* Al2NiCoIr2Hf2 in P-4m2: PBEsol+DMFT max. long-lived d moment (PM state) 0.736 Bohr magnetons, largest equal-time local magnetic moment of any d shell 1.530 Bohr magnetons
* HgMnCa4O6 in C2/m: DFT (r2SCAN) average volume per atom 13.3 Å³/atom
* WSTe in Pm, free-standing 2D crystal, 1 layer thick: PET-OMat-S+D3(BJ) (machine-learned potential) cleavage energy Ecl 0.58 J/m^2
* In2Rh3Hf in Cmmm: DFT-PBEsol density of states within about 0.4 eV of the Fermi energy 0.472 states/eV per atom
* CaTl3 in Pm-3m, (111) surface, 16.5 Å film: r²SCAN+SOC computed energy band gap 0.00 eV [experiment: bulk CaTl3 (Pm-3m): band gap = 0 eV (a metal, no gap)]
* MnTaB4 in P6/mmm, Cu on the Mn site, on 1 of 8 sublattice sites: DFT-PBEsol density of states within about 0.4 eV of the Fermi energy 0.284 states/eV per atom, spin polarization ratio near the Fermi energy -5.52 %, net spin magnetization integrated over the cell 3.54 Bohr magnetons, highest spin moment of any atom 2.019 Bohr magnetons
* ordered Rb2Se0.5Te0.5 in R-3m, (11-20) surface, 11.6 Å thick film: DFT-PBEsol CBM depth below vacuum 1.86 eV
* Bi2Sn3PdSr3 in P-62m, (10-10) surface, 7.1 Å thick film: WC (remark: doubtful: it includes the strain energy of another functional's geometry) surface energy γ 0.51 J/m^2